formula & symmetry & case & experiment & theory & remark & result \\
\hline
Cu2Ni2RhCo & P3m1 & (1,1) superlattice & - & PET-OMat-S (machine-learned potential) & - & formation energy 0.1 eV/atom \\
CoMnFe2B4 & Pm & (1,1) superlattice & - & GGA-PBE & - & volume 8 Å³/atom \\
NbSSe & - & sheet, bilayer, parallel stacking, Se above a hollow site & - & GGA-PBE & - & density of states within about 0.2 eV of the Fermi level 0.893 states/eV per atom \\
SnSi3 & P3m1 & - & - & GGA-PBEsol & - & lattice constant a 4.015 Å; lattice constant c 6.666 Å; density 3.622 g/cm³; mean distance to the nearest neighbour 2.416 Å; mean distance from Sn to its 4 nearest neighbours 2.542 Å \\
gold & I4/mmm & - & - & SCAN & - & density of states within about 0.4 eV of the Fermi level 0.271 states/eV per atom \\
hcp palladium & - & - & - & GGA-PBEsol & doubtful & density of states within about 0.4 eV of the Fermi level 1.737 states/eV per atom \\
SnHfGeSiO8 & P2 & (2,2) superlattice & - & GGA-PBEsol & - & formation energy -2.5 eV/atom \\
cubic perovskite barium zirconate & - & - & formation enthalpy -1779.4 kJ/mol & MACE-MPA-0 (machine-learned potential) & - & formation energy -3.4 eV/atom \\
germanium diselenide & - & sheet, bilayer, parallel stacking, Se over Se & - & r²SCAN+D3(BJ) & - & binding energy of the two layers 0.193 J/m² \\
PtIr & R-3m & (1,1) superlattice & - & PET-OMat-S (machine-learned potential) & - & volume 15 Å³/atom \\
Zn2HgCdSe4 & P3m1 & (1,1) superlattice & - & PBE+D4 & doubtful: the gap is so narrow that the bands may be crossed or inverted & calculated band gap 0.0 eV \\
In2Al2As2BiSb & Pmm2 & (2,2) superlattice & - & rSCAN & doubtful: it includes the strain energy of another functional's geometry & formation energy -0.3 eV/atom \\
GeScSbSe4 & - & sheet, 2L, parallel, top-layer Se over bottom-layer Sc & - & DFT-LDA & doubtful & ionization energy 5.2 eV \\
CoPdSbAs & Pmm2 & - & - & r2SCAN meta-GGA & - & formation energy -0.2 eV/atom \\
Ge2S3Se & P3m1 & - & - & PET-MAD-S 1.6+D3(BJ) (machine-learned potential) & - & elastic constant C44 9.15 GPa; highest zone-centre vibration of the computed cell 406.9 cm⁻¹ \\
AlGaN2 & Pca21 & 2 + 2 superlattice & - & PET-OMAD-S (machine-learned potential) & - & volume 11 Å³/atom \\
InTlK2O2Se2 & Pmm2 & (1,1) superlattice & - & PBE+D3 & - & volume 27 Å³/atom \\
Sn2Ge2SSe2Te & Pm & (4,4) superlattice & - & rev-vdW-DF2 & - & mean distance from Ge to its nearest neighbour 2.532 Å; mean distance from Sn to its nearest neighbour 2.725 Å \\
TiHfSi2 & Pmc21 & (1,1) superlattice & - & rSCAN & - & density of states within about 0.4 eV of the Fermi level 0.326 states/eV per atom \\
ZrHfN2 & P-6m2 & - & - & r2SCAN meta-GGA & - & density of states within about 0.4 eV of the Fermi level 0.249 states/eV per atom \\
CoNi2Fe2 & P4/n & (2,2) superlattice & - & WC & doubtful: the average over energy may be far from the value at the Fermi level itself, and can even change the other way & density of states within about 0.4 eV of the Fermi level 1.175 states/eV per atom; spin polarisation near the Fermi level -51.35 % \\
CdZnO2 & Cm & - & - & revPBE+D3(BJ) & doubtful: it includes the strain energy of another functional's geometry & formation energy -1.1 eV/atom \\
NbTa2CN2 & Amm2 & - & - & PET-MAD-S 1.6 (machine-learned potential) & - & volume 12 Å³/atom \\
BiSnSbTe4 & - & sheet, bilayer, parallel stacking, Te above subsurface Te & - & r²SCAN+rVV10 & doubtful & ionization energy 5.1 eV \\